Computed values

W2Mo13 [P-1], (110) surface, 8.4 Å film / DFT (PBEsol) (remark: doubtful: a label or description may not fit the structure that was computed) / density of electronic states g(E) within roughly 0.2 eV on either side of the Fermi level 0.866 states/eV per atom
Al2CuIrRu2 [P4/mmm] / DFT (PBEsol) / density of electronic states g(E) within roughly 0.2 eV on either side of the Fermi level 0.994 states/eV per atom
Sc3AgIn2 [P-3m1], (10-10) surface, 12.8 Å film / DFT-LDA / density of electronic states g(E) within roughly 0.2 eV on either side of the Fermi level 1.025 states/eV per atom
Ag2Cu3 [P4/mmm] / r2SCAN meta-GGA / density of electronic states g(E) within roughly 0.2 eV on either side of the Fermi level 0.289 states/eV per atom